With PBEsol, we obtain for rhombohedral Cr₂ScCuSe₆ in R3 a ρ of 5.929 g cm⁻³, an avg. NN distance rNN of 2.494 angstrom, a lattice parameter a of 6.145 angstrom, a lattice constant c of 17.63 angstrom and an average of the 7 shortest interatomic distances from the Sc site of 2.675 angstrom.

With r2SCAN, we obtain for rhombohedral AlAg₃O₃ in R32 a ρ of 6.344 g cm⁻³, an avg. NN distance rNN of 1.908 angstrom, a lattice parameter a of 10.66 angstrom, a lattice constant c of 3.177 angstrom and an average of the 3 shortest interatomic distances from the Al site of 1.695 angstrom.

Calculations on monoclinic ordered Cd₀.₇₅Hg₀.₂₅S in Cm with PBEsol yield a ρ of 5.560 g cm⁻³, an avg. NN distance rNN of 2.523 angstrom, a lattice parameter a of 15.24 angstrom, a b lattice parameter of 4.134 angstrom, a lattice constant c of 7.151 angstrom and a conventional-cell β of 118.0 °.

Calculations on Ni2AgAl in Fm-3m with PBEsol yield a ρ of 8.295 g cm⁻³, an avg. NN distance rNN of 2.541 angstrom, a lattice parameter a of 5.867 angstrom and an average of the 8 shortest interatomic distances from the Ag site of 2.541 angstrom.

In experiments on unstrained Au3Y3Sb4 (I-43d), the density is 9.35 g/cm³ (directly measured density). With r2SCAN, we obtain for cubic Au₃Y₃Sb₄ in I-43d (-1.2% biaxial strain in the (001) plane) a ρ of 9.318 g cm⁻³, an avg. NN distance rNN of 2.840 angstrom, a minimum distance from Sb to its nearest neighbors of 2.763 angstrom, a longest Sb–X distance (X = first-shell neighbor) of 2.783 angstrom and a strain along the (001) plane normal of 1.024 %.

With PBE, we obtain for trigonal SnAuIn₂ in P3m1 a ρ of 8.724 g cm⁻³, an avg. NN distance rNN of 2.983 angstrom and an average of the 6 shortest interatomic distances from the Au site of 2.876 angstrom.

With PBEsol, we obtain for orthorhombic Co₃LaBa₂O₇ in Pmmm a ρ of 6.803 g cm⁻³, an avg. NN distance rNN of 2.086 angstrom, a lattice parameter a of 3.844 angstrom, a b lattice parameter of 3.944 angstrom, a lattice constant c of 11.31 angstrom and a d_avg (Co site to first-shell neighbours) of 1.943 angstrom.

Calculations on tetragonal Au₅HCl₄ in I4/mmm with PBE+D3(BJ) yield a ρ of 7.869 g cm⁻³, an avg. NN distance rNN of 2.195 angstrom, a lattice parameter a of 10.93 angstrom, a lattice constant c of 3.985 angstrom and an average of the 2 shortest interatomic distances from the Cl site of 2.439 angstrom.

Calculations on HfNiSi in F-43m with PBEsol yield a ρ of 9.344 g cm⁻³, an avg. NN distance rNN of 2.483 angstrom, a lattice parameter a of 5.734 angstrom and an average of the 4 shortest interatomic distances from the Si site of 2.483 angstrom.

With PBEsol, we obtain for rhombohedral ordered Au₃Ga₀.₅Al₀.₅F₆ in R-3m a ρ of 8.987 g cm⁻³, an avg. NN distance rNN of 2.035 angstrom, a lattice parameter a of 6.452 angstrom, a lattice constant c of 23.16 angstrom and a d_avg (Au site to first-shell neighbours) of 2.874 angstrom.

With PBEsol, we obtain for hexagonal ordered InGa₀.₅Al₀.₅S₃ in P-6m2 a ρ of 4.171 g cm⁻³, an avg. NN distance rNN of 2.429 angstrom, a lattice parameter a of 3.948 angstrom, a lattice constant c of 15.30 angstrom and a d_avg (S site to first-shell neighbours) of 2.466 angstrom.

Calculations on tetragonal SnZnAu₂Te₄ in I-42m with r2SCAN yield a ρ of 7.154 g cm⁻³, an avg. NN distance rNN of 2.709 angstrom, a lattice parameter a of 6.302 angstrom, a lattice constant c of 12.72 angstrom and an average of the 4 shortest interatomic distances from the Te site of 2.739 angstrom.

Calculations on L12 PtFe₃ (-2% uniaxial strain along [001]) with PBEsol yield a ρ of 12.21 g cm⁻³, an avg. NN distance rNN of 2.580 angstrom, a minimum distance from Pt to its nearest neighbors of 2.580 angstrom, a longest Pt–X distance (X = first-shell neighbor) of 2.619 angstrom and an average transverse strain of 1.018 %.

Calculations on orthorhombic SnGe₂O₆ in C222 with PBEsol yield a ρ of 3.627 g cm⁻³, an avg. NN distance rNN of 1.760 angstrom, a lattice parameter a of 5.494 angstrom, a b lattice parameter of 9.797 angstrom, a lattice constant c of 6.124 angstrom and an average of the 4 shortest interatomic distances from the Sn site of 1.932 angstrom.

Calculations on tetragonal Co₃Rh₃WTa in P-4m2 with PBE yield a ρ of 13.31 g cm⁻³, an avg. NN distance rNN of 2.607 angstrom, a lattice parameter a of 3.749 angstrom, a lattice constant c of 7.549 angstrom and an average of the 12 shortest interatomic distances from the Ta site of 2.701 angstrom.

With PBE, we obtain for trigonal CrTaP₂ in P3m1 a ρ of 6.791 g cm⁻³, an avg. NN distance rNN of 2.316 angstrom, a lattice parameter a of 3.350 angstrom, a lattice constant c of 7.420 angstrom and an average of the 4 shortest interatomic distances from the P site of 2.361 angstrom.

With PBEsol, we obtain for trigonal TaHf₂C₃ in P-3m1 a ρ of 13.53 g cm⁻³, an avg. NN distance rNN of 2.260 angstrom, a lattice parameter a of 3.212 angstrom, a lattice constant c of 7.886 angstrom and an average of the 6 shortest interatomic distances from the Ta site of 2.239 angstrom.

With PBE, we obtain for rhombohedral InB₄N₄P in R3m a ρ of 4.602 g cm⁻³, an avg. NN distance rNN of 1.674 angstrom, a lattice parameter a of 2.713 angstrom, a lattice constant c of 41.60 angstrom and an average of the 4 shortest interatomic distances from the In site of 2.619 angstrom.

With PBEsol, we obtain for tetragonal Sn₂In₂Au in I4mm a ρ of 9.240 g cm⁻³, an avg. NN distance rNN of 3.107 angstrom, a lattice parameter a of 3.315 angstrom, a lattice constant c of 21.71 angstrom and an average of the 14 shortest interatomic distances from the Au site of 3.252 angstrom.

Calculations on orthorhombic NiPtPdMn in Pmmm with PBE yield a ρ of 12.40 g cm⁻³, an avg. NN distance rNN of 2.675 angstrom, a lattice parameter a of 3.707 angstrom, a b lattice parameter of 3.858 angstrom, a lattice constant c of 3.885 angstrom and an average of the 12 shortest interatomic distances from the Pd site of 2.699 angstrom.

With PBE, we obtain for hexagonal WVN₂ in P6₃/mmc a ρ of 11.58 g cm⁻³, an avg. NN distance rNN of 2.103 angstrom, a lattice parameter a of 2.797 angstrom, a lattice constant c of 11.12 angstrom and an average of the 6 shortest interatomic distances from the W site of 2.190 angstrom.

In the lab, unstrained Na2S (C1, Fm-3m) shows a density of 1.856 g/cm³. Calculations on antifluorite Na2S in Fm-3m (+0.5% biaxial strain in the (001) plane) with PBE yield a ρ of 1.824 g cm⁻³, an avg. NN distance rNN of 2.847 angstrom, a minimum distance from Na to its nearest neighbors of 2.847 angstrom, a longest Na–X distance (X = first-shell neighbor) of 2.847 angstrom and a strain along the (001) plane normal of -0.288 %.

Calculations on TiSSe in P-3m1 with r2SCAN+D3(BJ) yield a ρ of 4.323 g cm⁻³, an avg. NN distance rNN of 2.481 angstrom, a lattice parameter a of 3.464 angstrom, a lattice constant c of 11.74 angstrom and an average of the 6 shortest interatomic distances from the Ti site of 2.481 angstrom.

With PBEsol, we obtain for AlB3N2As2 in R3m a ρ of 4.445 g cm⁻³, an avg. NN distance rNN of 1.748 angstrom, a lattice parameter a of 3.149 angstrom, a lattice constant c of 30.97 angstrom and an average of the 3 shortest interatomic distances from the Al site of 1.920 angstrom.